Relaxed structures from a DFT study of these cases:
- an O vacancy with added H near the interface of SiO2 on the polar faces of GaN
- an O vacancy near the interface of SiO2 on the polar faces of GaN

They can include metastable forms and reference structures, such as a clean host or a free molecule. Learned potentials proposed many of the starting structures, and made any amorphous part.

A periodic cell (Ga79H7N75O72Si33, charge +1), relaxed in r2SCAN:
266
Lattice="11.4786 0 0 -0.4415 11.4701 0 0.483 -0.349 25.1699" pbc="T T T"
N 2.294 8.864 0.444
N 8.451 7.218 0.513
N 4.586 11.129 0.61
N 9.373 4.199 0.71
N 3.213 5.75 0.728
N 0.11 6.497 0.726
N 5.402 8.026 0.696
N 6.24 4.897 0.754
N 10.701 9.578 0.834
N 7.714 10.368 0.847
N 1.879 0.475 0.854
N 10.305 1.204 0.914
N 7.188 1.941 0.904
N 1.001 3.486 0.859
N 4.1 2.74 0.974
Ga 4.064 9.364 1.219
Ga 3.71 0.898 1.347
Ga 8.005 5.449 1.268
Ga 1.872 7.079 1.269
Ga 10.244 7.75 1.256
Ga 7.19 8.563 1.325
Ga 1.021 10.104 1.321
Ga 6.751 0.128 1.384
Ga 8.968 2.447 1.439
Ga 2.754 4.013 1.443
Ga 11.113 4.756 1.366
Ga 4.989 6.218 1.377
Ga 0.555 1.719 1.502
Ga 5.871 3.201 1.528
Ga 9.445 10.905 1.495
N 4.082 9.331 3.23
N 3.67 0.905 3.336
N 11.138 4.739 3.331
N 8.05 5.51 3.265
N 4.976 6.269 3.325
N 1.889 7.061 3.262
N 10.242 7.789 3.254
N 7.181 8.55 3.284
N 1.013 10.084 3.29
N 6.744 0.134 3.35
N 0.574 1.692 3.428
N 8.943 2.452 3.397
N 5.86 3.204 3.446
N 2.758 3.993 3.381
N 9.408 10.859 3.424
Ga 0.111 6.538 3.907
Ga 8.497 7.275 3.937
Ga 5.406 8.064 3.92
Ga 2.34 8.829 3.933
Ga 10.732 9.555 3.945
Ga 1.904 0.392 3.962
Ga 10.278 1.183 4.024
Ga 7.182 1.912 4.01
Ga 4.076 2.692 4
Ga 0.99 3.488 3.997
Ga 9.365 4.254 3.964
Ga 6.308 5.01 3.981
Ga 3.207 5.786 3.953
Ga 7.626 10.328 3.971
Ga 4.536 11.095 3.956
N 1.888 0.394 5.924
N 0.989 3.473 5.936
N 9.364 4.254 5.923
N 6.299 5.011 5.937
N 3.221 5.774 5.914
N 0.121 6.534 5.897
N 8.497 7.287 5.911
N 5.421 8.059 5.903
N 2.342 8.837 5.912
N 10.737 9.568 5.907
N 7.627 10.332 5.935
N 4.54 11.101 5.929
N 10.277 1.173 5.978
N 7.166 1.924 5.953
N 4.072 2.702 5.959
Ga 8.93 2.46 6.539
Ga 2.745 3.997 6.55
Ga 11.139 4.739 6.527
Ga 1.9 7.048 6.511
Ga 10.259 7.804 6.533
Ga 9.404 10.83 6.546
Ga 6.749 0.138 6.57
Ga 3.646 0.902 6.554
Ga 0.584 1.682 6.561
Ga 5.853 3.223 6.556
Ga 8.048 5.518 6.592
Ga 4.984 6.283 6.567
Ga 7.181 8.557 6.574
Ga 4.113 9.324 6.562
Ga 1.003 10.097 6.564
N 6.759 0.142 8.536
N 3.64 0.906 8.513
N 0.596 1.68 8.524
N 8.913 2.458 8.473
N 5.841 3.231 8.512
N 2.715 4.006 8.505
N 11.135 4.722 8.486
N 4.993 6.278 8.549
N 1.925 7.052 8.476
N 10.253 7.809 8.503
N 9.426 10.815 8.506
N 8.031 5.515 8.565
N 7.188 8.562 8.551
N 4.131 9.326 8.55
N 1.003 10.11 8.556
Ga 10.26 1.179 9.017
Ga 0.127 6.524 8.974
Ga 7.159 1.949 9.139
Ga 4.052 2.725 9.07
Ga 9.364 4.22 9.131
Ga 3.237 5.748 9.139
Ga 2.343 8.845 9.092
Ga 4.543 11.141 9.134
Ga 1.9 0.419 9.222
Ga 0.968 3.462 9.186
Ga 6.271 4.982 9.241
Ga 8.501 7.289 9.204
Ga 5.454 8.038 9.219
Ga 10.737 9.555 9.209
Ga 7.666 10.347 9.178
N 10.224 1.19 10.897
N 0.199 6.531 10.882
N 3.983 2.77 10.959
N 7.117 1.954 11.095
N 9.356 4.21 11.074
N 3.235 5.755 11.133
N 2.369 8.839 11.096
N 7.733 10.368 11.132
N 4.523 11.158 11.121
N 0.894 3.439 11.217
N 8.506 7.27 11.188
N 1.921 0.433 11.271
N 6.216 4.954 11.258
N 5.47 8.057 11.253
N 10.788 9.493 11.274
Ga 1.921 7.038 11.367
Ga 4.137 9.363 11.544
Ga 11.093 4.826 11.63
Ga 6.792 0.162 11.728
Ga 0.419 1.58 11.716
Ga 8.913 2.418 11.672
Ga 5.718 3.118 11.746
Ga 10.323 7.617 11.706
Ga 9.523 10.92 11.689
Ga 3.741 1.055 11.753
Ga 2.705 3.967 11.818
Ga 8.017 5.448 11.776
Ga 7.269 8.621 11.905
Ga 1.074 10.097 11.925
Ga 4.95 6.269 11.98
O 10.682 6.05 13.074
O 10.982 0.345 13.187
O 4.883 2.024 13.215
H 2.721 3.937 13.339
O 8.93 1.98 13.431
O 6.159 11.221 13.451
O 8.221 5.3 13.557
O 1.712 9.972 13.618
O 7.417 8.896 13.702
O 4.839 6.298 13.796
Si 9.826 0.927 14.255
Si 9.635 5.574 14.255
Si 7.083 10.32 14.42
H 0.622 7.881 14.483
O 3.12 8.006 14.705
O 8.514 11.097 14.7
Si 4.98 2.415 14.823
O 6.076 3.633 14.848
Si 1.714 8.839 14.777
O 10.178 4.237 14.947
H 3.751 10.633 15.039
Si 3.92 6.629 15.084
O 3.528 2.905 15.337
O 2.783 5.46 15.27
O 9.644 6.824 15.278
O 10.561 1.667 15.485
O 0.991 3.45 15.686
O 5.46 1.194 15.752
O 6.159 10.233 15.756
Si 10.897 3.19 15.948
Si 2.492 4.001 15.929
O 7.359 5.874 15.995
Si 4.773 11.061 15.995
Si 6.779 4.34 16.137
O 1.541 9.472 16.253
Si 8.52 6.958 16.425
O 4.73 6.808 16.508
O 8.209 8.54 16.628
O 7.909 3.334 16.689
O 10.529 9.862 16.85
O 5.604 4.475 17.252
O 10.347 3.366 17.475
O 2.626 4.141 17.504
Si 0.521 9.558 17.502
Si 9.043 9.655 17.48
O 4.232 10.793 17.492
O 8.16 10.997 17.663
Si 5.255 5.961 17.828
O 9.108 6.475 17.85
Si 8.81 3.226 18.045
O 0.528 8.14 18.305
O 0.985 10.763 18.496
O 6.593 6.457 18.645
O 8.557 1.839 18.811
Si 2.757 4.871 18.922
O 4.061 5.841 18.901
Si 4.899 -0.2 19.027
Si 8.034 0.322 18.978
Si 8.122 5.993 19.049
O 9.371 9.18 18.998
O 6.446 0.238 19.126
O 8.337 4.383 19.086
O 1.462 5.787 19.227
O 4.031 1.146 19.294
Si 0.991 7.287 19.611
O 2.947 3.651 19.94
Si 1.233 -0.147 20.021
O 4.051 10.023 20.008
O 1.661 1.401 20.229
Si 3.145 2.091 20.279
O 2.263 8.045 20.255
Si 9.451 10.101 20.34
O 8.184 11.096 20.324
O 8.582 6.649 20.442
O 10.731 11.081 20.418
O 11.223 7.124 20.652
Si 2.885 9.373 20.944
O 1.712 10.482 21.045
Si 9.761 7.37 21.293
O 9.494 8.962 21.471
O 3.939 2.188 21.68
O 5.347 0.042 22.329
O 3.248 8.935 22.474
Si 4.827 1.477 22.808
O 9.647 6.754 22.813
O 5.729 8.965 23.415
O 4.914 4.474 23.515
O 11.056 4.599 23.549
O 1.118 7.653 23.511
O 6.042 2.24 23.577
O 9.771 2.235 23.628
O 8.358 4.424 23.643
O 2.32 5.043 23.572
O 1.118 1.199 23.737
O 6.967 6.567 23.66
O 7.785 -0.239 23.809
O 4.269 6.916 23.809
O 8.32 8.642 23.829
Si 2.286 8.707 23.779
Ga 5.599 10.706 23.776
O 9.912 10.659 23.831
Ga 0.758 5.905 23.928
Si 8.523 7.055 23.938
O 1.634 10.204 23.876
O 3.701 1.029 23.961
Ga 6.599 4.008 23.967
Ga 10.853 0.901 24.105
Si 9.786 3.775 24.051
Si 3.77 5.387 24.097
Si 5.729 7.564 24.091
Si 8.444 10.176 24.243
Si 2.307 0.283 24.26
H 7.642 1.561 25.047
H 1.496 3.085 25.004
H 11.13 9.35 24.987
H 4.662 2.418 25.128

A periodic cell (Ga79H7N75O72Si33, charge +3), relaxed in r2SCAN:
266
Lattice="11.4786 0 0 -0.4415 11.4701 0 0.483 -0.349 25.1699" pbc="T T T"
N 8.487 7.232 0.5
N 2.332 8.873 0.457
N 4.63 11.144 0.61
N 9.418 4.211 0.709
N 3.257 5.759 0.732
N 0.154 6.505 0.739
N 5.436 8.044 0.695
N 6.281 4.911 0.759
N 10.742 9.59 0.841
N 7.755 10.389 0.846
N 1.919 0.482 0.871
N 10.35 1.215 0.918
N 7.234 1.953 0.905
N 1.046 3.493 0.869
N 4.146 2.749 0.985
Ga 4.106 9.381 1.225
Ga 8.05 5.462 1.264
Ga 1.916 7.085 1.279
Ga 10.283 7.76 1.254
Ga 7.23 8.58 1.319
Ga 1.059 10.112 1.337
Ga 6.793 0.143 1.39
Ga 3.755 0.908 1.355
Ga 9.013 2.46 1.442
Ga 2.799 4.022 1.45
Ga 11.157 4.763 1.376
Ga 5.032 6.232 1.379
Ga 0.598 1.729 1.515
Ga 5.92 3.213 1.533
Ga 9.486 10.916 1.501
N 4.132 9.34 3.237
N 3.72 0.91 3.347
N 11.187 4.744 3.344
N 8.102 5.516 3.267
N 5.029 6.278 3.329
N 1.94 7.067 3.271
N 10.29 7.797 3.259
N 7.232 8.558 3.283
N 1.061 10.089 3.307
N 6.795 0.142 3.358
N 0.623 1.698 3.442
N 8.995 2.457 3.403
N 2.809 4 3.392
N 9.457 10.867 3.432
N 5.916 3.21 3.452
Ga 0.161 6.545 3.903
Ga 8.545 7.28 3.933
Ga 5.459 8.072 3.918
Ga 2.392 8.835 3.934
Ga 10.777 9.561 3.949
Ga 1.955 0.399 3.967
Ga 10.327 1.19 4.03
Ga 7.237 1.919 4.016
Ga 4.133 2.699 3.997
Ga 1.042 3.494 4.003
Ga 9.413 4.258 3.968
Ga 6.361 5.016 3.979
Ga 3.26 5.794 3.951
Ga 7.677 10.334 3.971
Ga 4.59 11.101 3.959
N 1.946 0.398 5.942
N 9.418 4.249 5.937
N 6.359 5.01 5.943
N 3.281 5.782 5.918
N 0.179 6.54 5.902
N 8.55 7.286 5.915
N 5.481 8.064 5.91
N 2.402 8.839 5.922
N 10.789 9.572 5.923
N 7.685 10.333 5.942
N 4.602 11.102 5.941
N 10.335 1.174 5.994
N 7.232 1.924 5.968
N 4.14 2.705 5.961
N 1.05 3.475 5.953
Ga 3.713 0.908 6.54
Ga 2.817 4 6.53
Ga 11.192 4.746 6.514
Ga 1.958 7.05 6.506
Ga 10.31 7.802 6.525
Ga 6.814 0.138 6.574
Ga 0.637 1.684 6.561
Ga 8.992 2.457 6.558
Ga 5.92 3.223 6.558
Ga 8.107 5.518 6.593
Ga 5.047 6.284 6.557
Ga 7.242 8.561 6.573
Ga 4.173 9.325 6.559
Ga 1.06 10.094 6.551
Ga 9.454 10.836 6.553
N 3.717 0.911 8.511
N 8.987 2.44 8.511
N 5.919 3.222 8.526
N 2.805 4.008 8.49
N 11.192 4.731 8.48
N 5.066 6.274 8.546
N 1.989 7.053 8.492
N 10.305 7.799 8.503
N 9.476 10.82 8.528
N 6.832 0.136 8.55
N 0.659 1.682 8.559
N 8.1 5.505 8.581
N 7.257 8.562 8.563
N 4.195 9.322 8.568
N 1.066 10.1 8.568
Ga 0.186 6.527 8.966
Ga 10.323 1.162 9.059
Ga 4.131 2.727 9.069
Ga 1.055 3.502 9.117
Ga 9.432 4.209 9.138
Ga 3.313 5.75 9.12
Ga 2.413 8.84 9.082
Ga 4.618 11.142 9.122
Ga 1.987 0.408 9.159
Ga 7.226 1.935 9.161
Ga 6.338 4.977 9.236
Ga 8.556 7.281 9.206
Ga 5.526 8.027 9.206
Ga 10.779 9.547 9.176
Ga 7.721 10.339 9.21
N 0.264 6.531 10.885
N 10.348 1.155 10.988
N 4.07 2.762 10.971
N 7.194 1.929 11.137
N 1.012 3.503 11.147
N 9.435 4.177 11.092
N 3.312 5.758 11.118
N 4.594 11.158 11.102
N 8.558 7.254 11.216
N 5.541 8.037 11.245
N 2.447 8.841 11.171
N 10.832 9.466 11.212
N 7.787 10.354 11.187
N 2.012 0.415 11.301
N 6.28 4.948 11.27
Ga 1.991 7.023 11.36
Ga 0.595 1.682 11.47
Ga 4.247 9.364 11.513
Ga 11.165 4.825 11.619
Ga 8.997 2.389 11.714
Ga 5.803 3.112 11.742
Ga 10.376 7.605 11.671
Ga 6.845 0.141 11.788
Ga 3.838 1.049 11.756
Ga 2.806 3.983 11.804
Ga 8.083 5.421 11.777
Ga 1.094 10.065 11.77
Ga 9.581 10.869 11.751
Ga 7.313 8.6 11.941
Ga 5.011 6.266 11.969
O 10.753 6.003 13.09
O 4.898 1.932 13.256
H 2.787 3.911 13.326
O 10.829 -0.111 13.405
O 8.94 1.794 13.425
O 6.005 11.08 13.469
O 8.278 5.197 13.558
O 1.151 9.825 13.742
O 4.78 6.321 13.784
O 7.309 8.822 13.77
H 0.353 10.373 13.989
Si 9.694 5.49 14.243
Si 9.751 0.739 14.328
Si 6.936 10.235 14.475
O 2.936 7.942 14.598
Si 4.99 2.39 14.833
O 6.032 3.649 14.773
O 10.239 4.141 14.914
H 0.434 7.685 14.905
O 8.281 11.072 14.867
Si 3.827 6.591 15.047
Si 1.531 8.65 14.958
O 2.742 5.376 15.256
O 9.649 6.741 15.266
O 3.542 2.821 15.396
O 10.534 1.542 15.498
O 0.996 3.295 15.714
O 5.57 1.23 15.844
Si 10.886 3.071 15.935
Si 2.471 3.917 15.947
O 7.242 5.984 15.887
O 6.008 10.18 15.86
Si 6.714 4.437 16.03
Si 8.471 6.97 16.34
O 1.595 9.494 16.316
O 4.586 6.856 16.484
O 8.225 8.574 16.504
Si 5.665 -0.152 16.647
O 7.883 3.473 16.579
O 10.582 9.854 16.738
O 5.531 4.528 17.143
Si 9.084 9.672 17.337
O 10.281 3.283 17.446
O 3.851 10.884 17.393
O 2.574 4.103 17.52
Si 0.512 9.572 17.532
O 8.252 11.065 17.465
Si 5.159 5.985 17.781
O 9.003 6.501 17.787
Si 8.724 3.285 17.957
O 6.315 0.072 18.336
O 0.497 8.14 18.281
O 0.906 10.788 18.529
O 6.502 6.479 18.587
Si 7.983 0.327 18.71
O 8.293 1.883 18.658
Si 2.684 4.863 18.927
O 3.989 5.83 18.874
O 9.353 9.253 18.878
Si 4.62 -0.21 18.957
O 8.271 4.41 19.03
Si 8.032 6.022 18.998
O 1.38 5.777 19.213
O 4.083 1.235 19.349
Si 0.926 7.28 19.602
O 2.868 3.664 19.974
O 3.92 10.057 19.977
Si 1.108 -0.146 20.066
O 7.951 11.078 20.093
O 2.223 8.017 20.228
Si 9.304 10.149 20.24
O 1.663 1.36 20.27
Si 3.105 2.127 20.355
O 8.502 6.684 20.378
O 10.56 11.172 20.371
O 11.136 7.201 20.609
Si 2.771 9.344 20.963
O 1.542 10.397 21.052
Si 9.664 7.417 21.246
O 9.323 9.013 21.366
O 3.922 2.215 21.727
O 5.388 0.078 22.302
O 3.238 8.939 22.45
Si 4.855 1.496 22.829
O 9.603 6.795 22.751
O 5.72 8.986 23.404
O 4.956 4.509 23.504
O 11.064 4.657 23.531
O 1.152 7.657 23.518
O 6.067 2.265 23.582
O 9.832 2.258 23.616
O 8.391 4.442 23.646
O 2.356 5.038 23.578
O 1.166 1.196 23.732
O 6.974 6.587 23.658
O 7.821 -0.226 23.786
O 4.272 6.943 23.816
Si 2.322 8.703 23.807
O 8.332 8.663 23.829
Ga 5.632 10.73 23.769
O 9.947 10.674 23.818
Ga 0.802 5.91 23.947
Si 8.529 7.073 23.932
O 1.684 10.207 23.888
O 3.751 1.014 23.979
Si 9.824 3.797 24.049
Ga 6.632 4.035 23.976
Ga 10.896 0.915 24.115
Si 3.803 5.4 24.101
Si 5.74 7.587 24.092
Si 8.479 10.196 24.243
Si 2.347 0.284 24.282
H 7.689 1.575 25.048
H 1.542 3.091 25.015
H 11.174 9.364 24.993
H 4.713 2.428 25.139

A periodic cell (Ga79H7N75O72Si33, charge +3), relaxed in r2SCAN:
266
Lattice="11.4786 0 0 -0.4415 11.4701 0 0.483 -0.349 25.1699" pbc="T T T"
N 8.483 7.231 0.506
N 2.32 8.873 0.466
N 4.628 11.143 0.613
N 9.413 4.21 0.715
N 3.251 5.76 0.739
N 0.147 6.502 0.748
N 5.431 8.047 0.7
N 6.274 4.911 0.764
N 10.736 9.591 0.849
N 1.913 0.48 0.882
N 10.348 1.216 0.924
N 7.229 1.955 0.911
N 1.043 3.493 0.874
N 7.751 10.392 0.85
N 4.143 2.752 0.987
Ga 4.1 9.383 1.227
Ga 8.044 5.462 1.268
Ga 1.91 7.084 1.286
Ga 10.279 7.761 1.257
Ga 7.227 8.583 1.321
Ga 6.788 0.144 1.394
Ga 3.752 0.91 1.353
Ga 9.009 2.459 1.447
Ga 11.153 4.761 1.381
Ga 5.027 6.234 1.382
Ga 1.052 10.114 1.351
Ga 0.595 1.731 1.522
Ga 5.915 3.215 1.54
Ga 2.796 4.023 1.454
Ga 9.482 10.918 1.505
N 4.129 9.349 3.239
N 3.721 0.919 3.348
N 11.19 4.749 3.348
N 8.102 5.523 3.272
N 5.027 6.284 3.335
N 1.939 7.072 3.276
N 10.291 7.803 3.261
N 7.232 8.567 3.285
N 1.061 10.097 3.316
N 6.795 0.15 3.365
N 0.624 1.706 3.449
N 8.994 2.462 3.41
N 2.81 4.004 3.396
N 9.457 10.873 3.436
N 5.915 3.217 3.461
Ga 0.16 6.552 3.907
Ga 8.547 7.291 3.933
Ga 5.458 8.082 3.915
Ga 2.392 8.84 3.939
Ga 1.958 0.408 3.973
Ga 10.33 1.195 4.033
Ga 7.236 1.926 4.022
Ga 4.131 2.705 4.004
Ga 1.045 3.501 4.012
Ga 9.417 4.265 3.966
Ga 6.361 5.024 3.983
Ga 3.257 5.797 3.955
Ga 10.777 9.567 3.953
Ga 7.678 10.342 3.975
Ga 4.587 11.11 3.962
N 1.955 0.413 5.945
N 9.43 4.264 5.933
N 3.28 5.785 5.922
N 0.181 6.552 5.904
N 8.559 7.306 5.914
N 5.483 8.081 5.905
N 2.404 8.848 5.923
N 10.794 9.586 5.922
N 7.691 10.347 5.949
N 4.602 11.118 5.945
N 10.344 1.184 5.995
N 7.232 1.939 5.979
N 4.142 2.716 5.971
N 1.06 3.488 5.963
N 6.364 5.025 5.952
Ga 9.004 2.471 6.541
Ga 11.203 4.76 6.521
Ga 5.042 6.304 6.545
Ga 1.959 7.058 6.51
Ga 10.321 7.82 6.532
Ga 6.813 0.147 6.572
Ga 3.715 0.922 6.558
Ga 0.647 1.696 6.569
Ga 5.915 3.238 6.561
Ga 2.824 4.008 6.554
Ga 8.122 5.537 6.578
Ga 7.243 8.572 6.569
Ga 4.173 9.339 6.559
Ga 1.065 10.11 6.555
Ga 9.466 10.846 6.558
N 3.724 0.932 8.534
N 9.006 2.463 8.491
N 5.918 3.25 8.548
N 2.822 4.01 8.528
N 11.209 4.746 8.488
N 5.055 6.308 8.529
N 1.993 7.058 8.486
N 10.326 7.828 8.511
N 9.495 10.834 8.537
N 6.833 0.15 8.558
N 0.672 1.7 8.557
N 8.128 5.537 8.563
N 7.258 8.576 8.562
N 4.195 9.343 8.56
N 1.075 10.123 8.551
Ga 0.195 6.544 8.982
Ga 10.34 1.185 9.05
Ga 7.253 1.956 9.104
Ga 4.134 2.728 9.122
Ga 1.061 3.51 9.142
Ga 9.448 4.229 9.127
Ga 3.314 5.767 9.136
Ga 2.404 8.853 9.081
Ga 4.611 11.151 9.134
Ga 1.988 0.418 9.195
Ga 6.356 5.043 9.169
Ga 8.58 7.315 9.198
Ga 5.518 8.053 9.203
Ga 10.815 9.571 9.21
Ga 7.739 10.351 9.184
N 0.267 6.546 10.903
N 10.346 1.191 10.97
N 7.223 1.961 11.097
N 4.125 2.754 11.079
N 9.443 4.2 11.079
N 3.314 5.766 11.139
N 2.42 8.852 11.09
N 4.601 11.158 11.132
N 1.026 3.513 11.178
N 6.312 5.05 11.189
N 8.583 7.309 11.21
N 5.524 8.06 11.245
N 7.794 10.376 11.176
N 2.015 0.448 11.264
N 10.873 9.502 11.255
Ga 1.994 7.05 11.371
Ga 0.594 1.685 11.505
Ga 5.897 3.239 11.504
Ga 4.185 9.358 11.508
Ga 6.866 0.16 11.644
Ga 11.174 4.842 11.63
Ga 9.021 2.417 11.72
Ga 8.114 5.477 11.73
Ga 10.407 7.648 11.704
Ga 9.604 10.897 11.742
Ga 3.807 1.022 11.857
Ga 2.816 4.002 11.854
Ga 7.298 8.619 11.896
Ga 1.136 10.12 11.926
Ga 5.008 6.294 11.989
O 10.707 5.995 13.092
O 10.797 -0.014 13.354
O 8.866 1.818 13.425
H 2.822 3.893 13.373
O 4.658 1.451 13.542
O 8.207 5.236 13.51
O 6.082 11.263 13.483
O 1.866 10.053 13.601
H 5.741 0.406 13.711
O 7.176 8.916 13.717
O 4.806 6.247 13.803
Si 9.619 5.501 14.223
Si 9.736 0.779 14.304
H 0.522 8.058 14.325
Si 6.949 10.268 14.534
O 3.015 7.915 14.629
Si 1.7 8.88 14.71
O 5.894 3.521 14.769
Si 4.82 2.286 14.944
O 10.096 4.138 14.909
O 8.287 11.087 14.873
Si 3.839 6.569 15.062
O 9.57 6.749 15.248
O 2.747 5.359 15.276
O 10.485 1.57 15.496
O 3.401 2.777 15.481
O 0.889 3.392 15.684
O 5.947 10.219 15.833
Si 10.8 3.103 15.927
O 7.203 5.87 15.878
O 5.497 1.224 16.008
Si 2.378 3.938 15.976
Si 6.623 4.334 16.012
O 1.546 9.449 16.213
Si 8.396 6.905 16.337
O 4.605 6.817 16.5
O 8.13 8.516 16.507
O 7.782 3.36 16.57
Si 5.616 -0.189 16.741
O 10.527 9.752 16.749
O 5.46 4.46 17.143
Si 9.039 9.582 17.349
O 10.201 3.294 17.44
Si 0.509 9.495 17.45
O 2.452 4.087 17.549
O 3.824 10.78 17.47
O 8.212 10.985 17.475
Si 5.12 5.925 17.791
O 8.949 6.442 17.779
Si 8.647 3.231 17.944
O 0.522 8.083 18.251
O 6.294 -0.002 18.384
O 0.897 10.709 18.474
O 6.46 6.419 18.599
Si 7.97 0.265 18.725
O 8.268 1.821 18.656
O 3.944 5.776 18.878
O 9.276 9.154 18.89
O 8.19 4.349 19.019
Si 2.634 4.82 18.957
Si 7.989 5.965 19.002
Si 4.159 11.18 19.027
O 1.338 5.725 19.279
O 4.076 1.163 19.394
Si 0.903 7.248 19.598
Si 1.092 -0.22 20.003
O 2.849 3.603 19.976
O 3.931 9.976 20.04
O 7.938 11.031 20.11
O 1.632 1.295 20.225
Si 9.278 10.081 20.232
O 2.201 7.958 20.254
O 10.546 11.09 20.315
Si 3.067 2.067 20.363
O 8.482 6.618 20.38
O 11.102 7.196 20.593
Si 2.743 9.286 20.985
O 1.523 10.35 21.022
Si 9.634 7.375 21.242
O 9.281 8.967 21.377
O 3.859 2.169 21.75
O 5.383 0.069 22.299
O 3.207 8.915 22.48
Si 4.835 1.479 22.833
O 9.585 6.769 22.754
O 5.716 8.982 23.403
O 4.942 4.499 23.51
O 11.055 4.648 23.538
O 1.113 7.659 23.543
O 6.048 2.258 23.576
O 9.824 2.251 23.625
O 2.346 5.045 23.584
O 1.167 1.205 23.745
O 8.378 4.426 23.652
O 6.969 6.584 23.666
O 7.817 -0.228 23.788
O 4.272 6.936 23.824
Si 2.287 8.7 23.83
O 8.333 8.66 23.84
Ga 5.63 10.726 23.768
O 9.945 10.674 23.822
Si 8.524 7.07 23.938
O 1.653 10.206 23.897
O 3.756 0.983 24
Ga 6.62 4.026 23.978
Ga 0.788 5.905 23.955
Ga 10.896 0.914 24.119
Si 9.814 3.79 24.055
Si 3.796 5.399 24.108
Si 5.736 7.585 24.097
Si 8.477 10.195 24.246
Si 2.337 0.279 24.294
H 1.539 3.09 25.02
H 11.171 9.366 25.001
H 7.686 1.576 25.054
H 4.713 2.434 25.141
